Computed values

Formula	System	Method	Remark	Result
Σ3 (112)[1-10] symmetric tilt grain boundary in fluorite NiSi2	-	RPBE	not checked against measurements	grain boundary energy 0.526 J/m²
an isolated pair of neutral Zn and Lu atoms	lowest electronic state found, relative to the separate atoms	scalar-relativistic LDA	not checked against measurements	interaction energy (2.4 Å apart) -0.257 eV; interaction energy (2.6 Å apart) -0.609 eV; interaction energy (2.8 Å apart) -0.709 eV